Computed values

Task: estimate the r2SCAN result for FeCaSrBaO5 in Imm2 (under an applied pressure of 2 GPa).
Answer: density of states N(E) averaged over approximately E_F ± 0.2 eV 0.287 states/eV per atom, spin polarization near the Fermi level 99.71 % and maximum spin magnetic moment on a single atom 3.345 μB

Task: estimate the MS2 result for Na2PH in I4mm.
Answer: conduction-band effective mass 0.49 mₑ

Q: What does r2SCAN give for W4NbZr in F-43m?
A: The e-ph coupling constant is 0.295 and the conduction-electron mean free path at 300 K is 10.52 nm.

Q: What does PBEsol give for Y2O2Se in P-3m1 (-3% uniaxial strain parallel to [11-20])?
A: The mean atomic volume is 16.7 Å3/atom.